Calculated properties

α-quartz silicon dioxide, Mg dopant on a Si site neighboring an interstitial H atom (Mg_Si–Hᵢ); HSE06 (remark: the host may rearrange around Mg_Si–H_i(+1)); total magnetization for charge state q = +1 0 μ_B
monoclinic hafnia (P2₁/c, no. 14), Mg dopant on a Hf site neighboring a Si dopant on a Hf site (Mg_Hf–Si_Hf); HSE06 (remark: the host may rearrange around Mg_Hf–Si_Hf(+1); a lower state of Mg_Hf–Si_Hf(+1) may be missing); total magnetization for charge state q = +1 1 μ_B
alpha-aluminum oxide, Ca dopant on an Al site neighboring a Si dopant on an Al site (Ca_Al–Si_Al); HSE06; total magnetization for charge state q = 0 0 μ_B
4H-silicon carbide, Al dopant on a Si site neighboring an O dopant on a C site (Al_Si–O_C); HSE06; total magnetization for charge state q = +1 0 μ_B; total magnetization for charge state q = 0 1 μ_B; total magnetization for charge state q = -1 0 μ_B
ordered Hf₀.₅Zr₀.₅O₂ (Pc, no. 7), F dopant on an O site neighboring an O self-interstitial (F_O–Oᵢ), an ordered alloy; HSE06 (remark: F_O–O_i(-1) has rearranged away from the named sites); total magnetization for charge state q = -1 0 μ_B
c-silicon, substitutional As atom neighboring a substitutional Pt atom (As_Si–Pt_Si); HSE06; total magnetization for charge state q = +1 0 μ_B; total magnetization for charge state q = 0 1 μ_B
wurtzite gallium(III) nitride, Cd dopant on a Ga site neighboring a F dopant on a N site (Cd_Ga–F_N); HSE06; total magnetization for charge state q = +1 0 μ_B; total magnetization for charge state q = -1 0 μ_B
beta-Ga2O3 (C2/m), S on O's site next to interstitial O; HSE06 (remark: S_O–O_i(+2) has rearranged away from the named sites); total magnetization for charge state q = +2 0 μ_B
m-zirconium dioxide, Al dopant on a Zr site neighboring an Al dopant on a Zr site (Al_Zr–Al_Zr); HSE06; total magnetization for charge state q = 0 0 μ_B; total magnetization for charge state q = -2 0 μ_B
zinc-blende indium(III) phosphide, B dopant on an In site (B_In); HSE06; total magnetization for charge state q = 0 0 μ_B
wurtzite aluminum nitride (P6₃mc, no. 186), Hf dopant on an Al site neighboring a Li dopant on an Al site (Hf_Al–Li_Al); HSE06; total magnetization for charge state q = +1 2 μ_B; total magnetization for charge state q = 0 1 μ_B; total magnetization for charge state q = -1 0 μ_B